Simulation summary

GGA-PBEsol gives PdRuF6 (space group R-3) ((0001)-plane biaxial strain: +1%) (remark: doubtful: a missing or small moment may come from starting with too little spin, or none) a spin polarisation near the Fermi level of 15.16 %.

LDA predicts that ZnHgSe2 (space group Cmmm) has a highest zone-centre vibration of the computed cell of 228.7 cm⁻¹ and an energy of mixing from HgSe and ZnSe in the P42/mnm structure of 15.29 meV/atom.

HISS+SOC predicts that Cu2ZrSTe2 (space group C2/m) has a computed smallest direct gap of 1.187 eV.

r²SCAN predicts that In2GaAl2Sb5 (space group Imm2) (remark: without LO-TO splitting) has a highest zone-center phonon of 311 cm-1.

r2SCAN+D3(BJ) predicts that YHAt2 (space group P6_3/mmc) (remark: without LO-TO splitting) has a highest zone-center phonon of 831 cm-1.

r²SCAN gives Au2Sn (space group P4/nmm) a density of states within about 0.2 eV of the Fermi level of 0.312 states/eV per atom.

PET-OMAD-S (machine-learned potential) predicts that VPt (space group P4/mmm) (remark: without LO-TO splitting) has a highest zone-center phonon of 232 cm-1.

PET-OMat-S (machine-learned potential) predicts that FeCu3Si6N6 (space group P-31m) has a formation energy of 0.6 eV/atom.

optPBE-vdW predicts that Pd8Zn (space group I4/mmm) has a density of states within about 0.2 eV of the Fermi level of 1.324 states/eV per atom.

GGA-PBEsol gives Ni2As (space group Fm-3m) (remark: without LO-TO splitting) a highest zone-center phonon of 270 cm-1.

r²SCAN gives LiTaF6 (space group Fm-3m) a density of 4.187 g/cm³, a mean distance to the nearest neighbour of 1.917 Å, a lattice constant a of 7.823 Å and a mean distance from the Ta site to its 6 nearest neighbours of 1.905 Å.

DD-RSH-CAM predicts that Na2PbI4 (space group Cmmm) ((001)-plane biaxial strain: +1.2%) has a computed band gap of 4.5 eV.